Calculated properties

Q: What does DFT (r2SCAN) give for P on In's site near the interface of pseudomorphic In0.5Ga0.5As on InP(001) (6.8 Å into the InP from interface 1, at a site bonded to 4 P) (remark: one site in one model; one charge is only metastable; the same calculation in HSE06 missed its lab check)?
A: The defect transition level (+2/+1) above EV of In0.5Ga0.5As is 0.23 eV, the defect transition level (+1/0) above EV of In0.5Ga0.5As is 0.40 eV and the defect transition level (0/-1) above EV of In0.5Ga0.5As is 0.97 eV.

Task: estimate the hybrid DFT (HSE06) result for a Ga-site vacancy close to the Al2O3/In0.5Ga0.5As(110) interface (9.1 Å deep in In0.5Ga0.5As at the lower interface 2, In0.5Ga0.5As(110)/Al2O3, 4 As neighbours) (remark: one site in one model; one charge is only metastable; the defect moves or rebonds away from this site; this method missed its lab check).
Answer: defect transition level (+3/+1) above EV of In0.5Ga0.5As -0.18 eV, trap depth below the In0.5Ga0.5As conduction band edge, +3/+1 transition 0.70 eV, +3/+1 trap level above the valence band edge of amorphous Al2O3 3.19 eV, (+3/+1) charge transition level below the CBM of amorphous Al2O3 2.25 eV, defect transition level (+2/+1) above EV of In0.5Ga0.5As -0.48 eV and trap depth below the In0.5Ga0.5As conduction band edge, +2/+1 transition 0.99 eV

Task: estimate the hybrid DFT (HSE06) result for an As vacancy near the heterointerface of In0.5Al0.5As grown pseudomorphically on In0.5Ga0.5As(001) (In0.5Ga0.5As side of interface 1, d = 6.6 Å, NN = 2 Ga + 2 In) (remark: one site in one model; one charge is only metastable; not converged with the cell's size; this method missed its lab check).
Answer: defect transition level (+1/-1) above EV of In0.5Ga0.5As 0.73 eV, trap depth below the In0.5Ga0.5As conduction band edge, +1/-1 transition -0.21 eV, defect transition level (+1/-1) above EV of In0.5Al0.5As 0.95 eV, trap depth below the In0.5Al0.5As conduction band edge, +1/-1 transition 0.38 eV, defect transition level (0/-1) above EV of In0.5Ga0.5As 0.68 eV and trap depth below the In0.5Ga0.5As conduction band edge, 0/-1 transition -0.17 eV